Computed values

With r²SCAN, we obtain for a neutral Au vacancy (V_Au) in Sn4AgAuPd2 (P-3m1) (32-atom supercell) a density of states within about 0.4 eV of the Fermi energy of 0.408 states/eV per atom.
With HSE03, we obtain for a neutral Cu vacancy in Ta2CuAl5 (P4/mmm) (32-atom cell) a density of states within about 0.4 eV of the Fermi energy of 0.423 states/eV per atom.
With r2SCAN+SOC, we obtain for Ge substituting for Ga in Sc4RuCu2Ga (R-3m) (1 in 4) a density of states within about 0.4 eV of the Fermi energy of 0.565 states/eV per atom.
With PBEsol, we obtain for a Si-on-P substitution (Si_P) in GaCsP (Immm) (on 1 of 10 sublattice sites) a density of states within about 0.4 eV of the Fermi energy of 0.257 states/eV per atom.